compound  symmetry  case  method  result
Sn3Ti2S10  C2/m, monoclinic  uniaxial [010] strain of +2.25%, laterally clamped  PBE+D3(BJ)  energy difference ΔE with respect to the unstrained lattice 4.161 meV per atom; uniaxial stress σ (positive in tension) 2.902 GPa
Ti3C2  R3m, rhombohedral  +2% equibiaxial strain in (0001)  PET-OMat-S (machine-learned potential)  energy difference ΔE with respect to the unstrained lattice 11.79 meV per atom; mean biaxial stress (tension positive) 7.634 GPa